cassiterite (tin dioxide), Fe on the Sn site, spin magnetic moments of 4 and 5 μB in charge states 0 and -1, respectively | HSE06 (remark: such energies were too low in their lab check) | vertical emission energy for radiative capture of an electron by the defect in charge state 0 0.88 eV | vertical optical transition energy for electron ionization at q = -1 2.76 eV | vertical emission energy for radiative hole capture at charge state -1 0.10 eV | vertical photoionisation energy for hole release from charge state 0 1.98 eV
monoclinic HfO2 (space group P21/c), vacancy of O next to interstitial H, on the O site with 3 Hf neighbours at a mean 2.08 Å, net spin 0 μB at charge +1 and 1 μB at charge 0 | DD-r²SCAN (remark: one charge is never the lowest (negative U); the host also self-traps holes; such values missed their lab check) | vertical emission energy for radiative hole capture at charge state 0 4.77 eV
Si (silicon), Cr–Zn defect pair (Cr_i–Zn_Si), spin magnetic moments of 4 and 5 μB in charge states 0 and -1, respectively | DD-r²SCAN (remark: such values missed their lab check) | vertical emission energy for radiative capture of an electron by the defect in charge state 0 0.22 eV | vertical optical transition energy for electron ionization at q = -1 0.38 eV | vertical emission energy for radiative hole capture at charge state -1 0.76 eV | vertical photoionisation energy for hole release from charge state 0 0.93 eV
beta-Ga2O3 (space group C2/m), C on O's site next to a vacancy of O, on the O site with 4 Ga neighbours at a mean 2.01 Å and the O site with 3 Ga neighbours at a mean 1.87 Å, net spin 1 μB at charge +3 and 0 μB at charge +2 | HISS (remark: one charge is never the lowest (negative U); the pair isn't bound at some charges; the host also self-traps holes; such values missed their lab check) | vertical emission energy for radiative hole capture at charge state +2 0.47 eV | vertical photoionisation energy for hole release from charge state +3 3.19 eV
diamond (carbon), H–Mg defect pair (H_i–Mg_C), spin magnetic moments of 1 and 0 μB in charge states 0 and -1, respectively | HISS (remark: such values missed their lab check) | vertical emission energy for radiative capture of an electron by the defect in charge state 0 3.46 eV | vertical optical transition energy for electron ionization at q = -1 3.92 eV | vertical emission energy for radiative hole capture at charge state -1 2.10 eV | vertical photoionisation energy for hole release from charge state 0 2.56 eV
HfZrO4 (space group Pc), Sb on Hf's site, net spin 1 μB at charge 0 and 0 μB at charge -1 | DD-r²SCAN (remark: one charge is never the lowest (negative U); such values missed their lab check) | vertical emission energy for radiative capture of an electron by the defect in charge state 0 1.74 eV | vertical optical transition energy for electron ionization at q = -1 4.19 eV
α-alumina, C on the O site, M_tot = 1 μ_B at q = -1, M_tot = 0 μ_B at q = -2, metastable state at q = -1 | DD-r²SCAN (remark: such values missed their lab check) | vertical emission energy for radiative capture of an electron by the defect in charge state -1 3.24 eV | vertical optical transition energy for electron ionization at q = -2 6.21 eV | vertical emission energy for radiative hole capture at charge state -2 3.94 eV | vertical photoionisation energy for hole release from charge state -1 6.91 eV
bixbyite In2O3 (space group Ia-3), Os on In's site, on the In site with 6 O neighbours at a mean 2.18 Å, net spin 3 μB at charge +2 and 2 μB at charge +1 | DD-r²SCAN (remark: the host also self-traps holes; such values missed their lab check) | vertical emission energy for radiative hole capture at charge state +1 1.78 eV | vertical photoionisation energy for hole release from charge state +2 3.37 eV
AlN (aluminum nitride), vacancy–Ca defect pair (V_N–Ca_Al), spin magnetic moments of 1 and 0 μB in charge states +1 and 0, respectively | DD-r²SCAN (remark: such values missed their lab check) | vertical emission energy for radiative capture of an electron by the defect in charge state +1 2.95 eV | vertical optical transition energy for electron ionization at q = 0 5.54 eV | vertical emission energy for radiative hole capture at charge state 0 1.10 eV | vertical photoionisation energy for hole release from charge state +1 3.69 eV
monoclinic zirconia, Au on the Zr site, spin magnetic moments of 0 and 1 μB in charge states +1 and 0, respectively | HSE06 (remark: one charge is never the lowest (negative U); such energies were too low in their lab check) | vertical emission energy for radiative capture of an electron by the defect in charge state +1 0.95 eV
low quartz (silica), O–Zr defect pair (O_i–Zr_Si), spin magnetic moments of 2 and 1 μB in charge states +2 and +1, respectively | r2SCAN (remark: it has rearranged away from the named sites; such energies were too low in their lab check) | vertical emission energy for radiative capture of an electron by the defect in charge state +2 4.71 eV | vertical photoionisation energy for hole release from charge state +2 1.89 eV